{"compound": "AlIn2N3", "space_group": "Cmc21, no. 36", "method": "RPBE", "remark": "doubtful: it includes the strain energy of another functional's geometry", "energy of mixing from AlN and InN in the P63mc structure [meV/atom]": 17.65}
{"compound": "ordered Al0.5In0.5N", "space_group": "P3m1, no. 156", "method": "PBEsol", "remark": "doubtful: it includes the strain energy of another functional's geometry", "energy of mixing from AlN and InN in the P63mc structure [meV/atom]": 113.7}
{"compound": "ordered Al0.75In0.25N", "space_group": "P3m1, no. 156", "method": "RPBE", "remark": "doubtful: the cell and its end members may not have kept one structure", "energy of mixing from AlN and InN in the P63mc structure [meV/atom]": 95.68}
{"compound": "Al5InN6", "space_group": "P31m", "method": "HSE06+D3(BJ)", "remark": "doubtful: it includes the strain energy of another functional's geometry", "energy of mixing from AlN and InN in the P63mc structure [meV/atom]": 19.06}